First-principles data

orthorhombic Si<sub>2</sub>Se [Cmcm], electrons in the conduction band by HSE06 + spin-orbit coupling → S at carrier concentration 1e+18 cm⁻³ and T = 600 K -431 uV/K, S at carrier concentration 1e+19 cm⁻³ and T = 600 K -321 uV/K, S at carrier concentration 1e+20 cm⁻³ and T = 600 K -130 uV/K
RuSbO4 [I41md] by r²SCAN → average on-site harmonic force constant for ruthenium 483 N/m, average on-site harmonic force constant for antimony 485 N/m, average on-site harmonic force constant for oxygen 244 N/m
trigonal BaSr<sub>2</sub>Bi<sub>2</sub> [P-3m1], calculated at 600 K by r2SCAN+rVV10 → percentage ratio of third-order to harmonic forces under classical thermal sampling 30, percent of heat-carrying phonon scattering due to four-phonon processes 13, coherence contribution to lattice thermal conductivity in percent 10
orthorhombic Pr<sub>2</sub>NCl<sub>3</sub> [Ibam], electrons in the conduction band by HSE → S at carrier concentration 1e+18 cm⁻³ and T = 600 K -699 uV/K, S at carrier concentration 1e+19 cm⁻³ and T = 600 K -501 uV/K, S at carrier concentration 1e+20 cm⁻³ and T = 600 K -305 uV/K, S at carrier concentration 1e+21 cm⁻³ and T = 600 K -124 uV/K
tetragonal Zn<sub>5</sub>In<sub>2</sub>Te<sub>8</sub> [I-4m2] by r2SCAN+rVV10 and r2SCAN → Frohlich constant for electrons 0.355, E<sub>b</sub> (electron polaron) 7.1 meV, electron-polaron mass m<sub>pol</sub> 0.17 m_e, hole Fröhlich coupling constant 0.597, E<sub>b</sub> (hole polaron) 12 meV, average ħω_LO 20 meV
triclinic Mg<sub>3</sub>V<sub>4</sub>(PO<sub>4</sub>)<sub>6</sub> [P-1] by HSE → ion-clamped dielectric constant 3.12, RI 1.77, birefringence 0.041, below-bandgap Fresnel reflectance 0.077, high-frequency polarizability α<sub>∞</sub> 40.2 Å³ per formula unit
triclinic MgVF<sub>6</sub> [P-1] by r2SCAN+U → Mg root mean square displacement (1D RMSD) at 0 K 0.052 Å, V root mean square displacement (1D RMSD) at 0 K 0.039 Å, F root mean square displacement (1D RMSD) at 0 K 0.065 Å
rhombohedral GaSiTe [R-3m] by HSE06 + spin-orbit coupling → σ/τ at zero doping and T = 600 K 0.00018 ×10¹⁸ per Ω m s, σ/τ at zero doping and T = 900 K 0.011 ×10¹⁸ per Ω m s
monoclinic SrLaFeRuO<sub>6</sub> [Pc] by r2SCAN+U and HSE06 (remark: signs depend on the cell's orientation) → piezoelectric stress constant (e<sub>11</sub>) -0.29 C/m², piezoelectric stress constant (e<sub>12</sub>) -0.37 C/m², piezoelectric stress constant (e<sub>13</sub>) 0.02 C/m², piezoelectric stress constant (e<sub>15</sub>) 0.08 C/m², piezoelectric stress constant (e<sub>24</sub>) 0.06 C/m², piezoelectric stress constant (e<sub>26</sub>) -0.23 C/m²
monoclinic Ga<sub>2</sub>V<sub>3</sub>O<sub>8</sub> [C2/c] by r2SCAN+U → average Ga vibrational frequency ω<sub>av</sub> 244 cm^-1, average V vibrational frequency ω<sub>av</sub> 294 cm^-1, average O vibrational frequency ω<sub>av</sub> 473 cm^-1
trigonal Cr<sub>2</sub>Se<sub>3</sub> [P-31c] by r²SCAN → average phonon frequency 177 cm^-1, Debye temperature from the mean phonon frequency 339 K, maximum phonon gap 0 cm^-1, zero-point energy 32.9 meV atom⁻¹, isochoric specific heat capacity (298 K) 0.342 J/g·K
ν-EuBO<sub>3</sub> by HSE → ion-clamped dielectric constant 3.44, RI 1.85, birefringence 0.131, below-bandgap Fresnel reflectance 0.090, high-frequency polarizability α<sub>∞</sub> 6.34 Å³ per formula unit